Calculated properties

According to optB88-vdW//rev-vdW-DF2, the reaction Ir(cod)(Cp)* → Ir(cyclo[CCH2CH2CHCHCH2CH2CH])(Cp)* + H* on Ir(111) precovered with 5.6 CO per nm² (1.61 nm² cell, cod: 1,5-cyclooctadiene) (remark: the same calculation in rev-vdW-DF2 missed its lab check on clean surfaces' barriers) has an energy barrier for the surface reaction from the adsorbed initial state of 0.86 eV and a ΔΔE_TS (covered − clean, each vs. gas phase) of 0.22 eV. At the r2SCAN+rVV10 level, an F atom (in F5Mo; bonded to Mo; F-Mo 1.82 Å; one of 3 alike) of reacted MoF6 (split into F5Mo (on O and Sn) and F (on Sn)) on clean rutile SnO$_2$(110) (surface coverage 0.78 nm⁻²) (remark: other products may be lower) shows a vertical offset Δz from the highest non-H atom of the pre-adsorption surface of 1.6 Å. According to transition-state theory on RPBE//r2SCAN+rVV10, the reaction O-BF2* + H2O → O-BF(OH)* + HF (co-reactant's ligand exchange; following O-H* + BF3 → O-BF2* + HF; the grafted B is bonded to one O of the surface) on α-cristobalite SiO$_2$(101) surface with 4.9 single silanol groups/nm² (in-plane supercell area of 1.63 nm²) (remark: r2SCAN+rVV10 missed its lab check on barriers) has a log10 of the gas-surface reaction rate per available site (s⁻¹) at a reactant partial pressure of 1 Torr and 100 °C of -4.0, a log10 of the gas-surface reaction rate per available site (s⁻¹) at a reactant partial pressure of 1 Torr and 200 °C of -3.1, a log10 of the gas-surface reaction rate per available site (s⁻¹) at a reactant partial pressure of 1 Torr and 300 °C of -2.5, a log10 of the gas-surface reaction rate per available site (s⁻¹) at a reactant partial pressure of 1 Torr and 400 °C of -2.1, a log10 k for the surface reaction of the adsorbed reactant (k in s⁻¹, 100 °C) of 3.7 and a log10 k for the surface reaction of the adsorbed reactant (k in s⁻¹, 200 °C) of 5.6. At the collision-limit rate theory on ωB97M-V//ωB97X-D3(BJ) level, Br + Al(CH$_3$)$_3$ → HBr + Al(CH$_2$)(CH$_3$)$_2$ (abstraction, gas phase) (remark: no saddle was found, and the real rate may be far lower; the pair may be trapped as a complex) shows an upper bound on log10(reaction probability per collision) at 100 °C (high-pressure limit) of -5.6, an upper bound on log10(reaction probability per collision) at 200 °C (high-pressure limit) of -4.0, an upper bound on log10(reaction probability per collision) at 300 °C (high-pressure limit) of -2.9 and an upper bound on log10(reaction probability per collision) at 400 °C (high-pressure limit) of -2.2. According to r2SCAN+rVV10, one He atom in BSG dielectric containing four boron atoms per 15 silicon atoms (represented by Si$_{30}$B$_8$O$_{72}$) (energetically preferred site in one glass model, centered 3.09 Å from the nearest atom of the unperturbed network, closest approach He–O at 3.10 Å, guest at rest) (remark: the glass is a bond-switching model) has a guest harm. vib. freq. (highest, glass fixed) of 80 cm^-1. According to r2SCAN molecular dynamics, the recoil ejection of Cl from the surface of initially bare α-Al2O3(0001), then modified (added HCl: 0.7 per nm²) (kick along the outward normal to the Cl atom, which has 1 Cl-Al bond to the surface and is outermost, 1.37 nm² cell at 0 K) (remark: not checked against measurements; it probably comes clear as an ion, and the cost of making it neutral is counted; from the kinematics of one elastic head-on hit from behind, so not a sputtering threshold) has a minimum He ion energy needed to transfer the threshold recoil energy of 18.1 eV, a minimum Ne ion energy needed to transfer the threshold recoil energy of 7.12 eV, a minimum Ar ion energy needed to transfer the threshold recoil energy of 6.61 eV, a minimum Kr ion energy needed to transfer the threshold recoil energy of 7.88 eV, a minimum Xe ion energy needed to transfer the threshold recoil energy of 9.84 eV and an incident e⁻ energy at the onset of ejection by direct momentum transfer of 97.2 keV. According to r²SCAN, an O atom (bonded to 1 In, 1 Ga and 2 Zn; 2.87 Å from the defect) at an O vacancy (charge 0; the missing O was bonded to 2 In and 2 Zn; nearest metals Zn at 1.6 Å, In at 1.9 Å, In at 2.4 Å, Zn at 2.6 Å and Ga at 3.3 Å) in non-crystalline In–Ga–Zn oxide with [In]:[Ga]:[Zn] = 1:1:2 (remark: such values missed their lab check; a learned potential made the glass) has a ¹⁷O quadrupole coupling constant (C_Q) of -1.80 MHz and an asymmetry parameter η of the electric field gradient tensor of 0.48. At the r2SCAN with HSE06 band edges level, the palladium interstitial in Si$_2$CN$_4$ (Aea2) (remark: a lower state may be missing; less sure for a partly filled d or f shell; an unsure finite-size correction; the host's gap may be too narrow) shows a (2+/+) double donor level above the valence band of 1.01 eV and a (2+/+) double donor level below the conduction band of 4.76 eV. At the HSE06 on r2SCAN+rVV10 geometries level, 1L-Al$_2$Te$_3$ (α-In$_2$Se$_3$ type) (relaxed from a polar start, tetrahedral metal below and octahedral metal above) (remark: not checked against measurements) shows an out-of-plane dipole moment per unit area P_2D (positive upward) of -12.76 pC/m and a ΔV (vacuum above minus vacuum below) of -1.441 V. According to r²SCAN, helium diffusing interstitially in MoN (molybdenum nitride) (Pnma) (He at the maximum of the energy profile for [010] diffusion, with 2 Mo and 2 N as neighbors) has a lower He vibrational frequency ħω normal to the jump path in a rigid host lattice of 111 meV and a vibrational quantum of He for the higher of two modes orthogonal to the reaction coordinate (rigid host) of 138 meV. At the ωB97M-V/C-PCM//B3LYP-D4 level, the aqueous cleavage of the Sc-N bond of Sc(OH)F(H2O)-NHSc(OH)2(H2O) (a cluster model of ScN) by H2O2 (keeping its O-O bond) (3 further explicit waters, etchant at 1 mol/L, a path on which the metal first binds the new group) (remark: this method missed its lab check; includes the metal's uptake of water; the metal may hold too few waters; forms with a further bridge, which can be much lower, were left out) shows a ΔG(separated reactants → reactant complex) at 25 °C of -93.2 kJ/mol, a G(TS1) − G(separated reactants) for Sc–O bond formation with H transfer at 25 °C of -63.5 kJ/mol, a Gibbs free energy change from the separated reactants to the bond-intact intermediate bearing a new non-water ligand on the metal center at 25 °C of -115.7 kJ/mol, a Gibbs free energy of TS2 (Sc–N bond cleavage with H transfer) relative to the separated reactants at 25 °C of -64.8 kJ/mol and a ΔG$_{PC}$ relative to isolated reactants (T = 25 °C) of -173.2 kJ/mol. At the r2SCAN molecular dynamics level, the recoil ejection of GeF from the surface of initially clean Ge(100)-p(2×2) (asymmetric dimers) with 3.1 F/nm² added (GeF with 3 Ge-Ge bonds to the surface given 5.666 eV of translational energy straight out along the normal, its Ge starting 1.67 Å under the highest atom, single run in a 1.28 nm² cell at 0 K) shows a maximum displacement magnitude among slab atoms when the GeF has just cleared the surface of 1.65 Å.